Computed values

Q: What does r2SCAN give for BaCu2TiS4 (No. 23)?
A: The energy separation ΔE to the next valence band is 1.22 eV.

Task: estimate the r²SCAN+rVV10 result for Cs2CeNi3S6 (No. 69).
Answer: formation energy -1.20 eV/atom

Task: estimate the r²SCAN+rVV10 result for SrZnSnSe4 (No. 40).
Answer: average Bader volume of Sr 20.1 Å^3, average Bader volume of Zn 14.8 Å^3, average Bader volume of Sn 19.6 Å^3 and average Bader volume of Se 34.7 Å^3

Task: estimate the r²SCAN+U result for AlCrMoO6 (No. 102).
Answer: total magnetic moment per atom 0.00 μ_B/atom

Task: estimate the r²SCAN+rVV10 result for Tl4Te2Se5 (No. 8).
Answer: average Bader charge of Tl 0.52 e, average Bader charge of Te 0.48 e and average Bader charge of Se -0.61 e

Q: What does r²SCAN+U give for Ba2DyWO6 (No. 12)?
A: The CBM effective mass is 0.82 m₀.

Q: What does r²SCAN+rVV10 give for Ca2MgBi2 (No. 14)?
A: The hydrostatic pressure coefficient of the energy gap is -73.8 meV/GPa, the computed band gap volume deformation potential is 2.55 eV, the computed slope of the minimum direct gap vs. ln(V/V0) is 2.55 eV and the bulk modulus under hydrostatic loading is 34.5 GPa.

Q: What does r2SCAN give for Mn4Se5S (No. 12)?
A: The computed band gap is 0.00 eV.

Q: What does r²SCAN+U give for MgMnGe2O6 (C2/c)?
A: The hydrostatic pressure coefficient of the energy gap is -5.7 meV/GPa, the computed band gap volume deformation potential is 0.68 eV, the computed slope of the minimum direct gap vs. ln(V/V0) is 0.64 eV, the normalized volume derivative of the magnetic moment, (V/M)(dM/dV) is 0.03 and the bulk modulus under hydrostatic loading is 118 GPa.

Q: What does r2SCAN give for KPrP4O12 (No. 15)?
A: The O 2p orbital occupancy per atom is 5.0 and the VBM-referenced center of mass of the occupied O 2p partial DOS is -2.80 eV.

Task: estimate the r2SCAN result for AgMnCrS4 (No. 74).
Answer: elastic stiffness C44 33.4 GPa, elastic stiffness C55 33.9 GPa and elastic stiffness C66 19.7 GPa

Q: What does r²SCAN+U shifted to the HSE06 gap give for Ca2TaWO6 (No. 14)?
A: The computed onset–gap separation (E_onset − E_gap) is 0.15 eV, the direct absorption onset at α = 10 μm⁻¹ is 2.44 eV, the linear absorption coefficient (direct transitions, 589 nm) is 1.5 per μm and the ideal solar cell efficiency for a 0.5 μm thick absorber with direct absorption only is 19.2 %.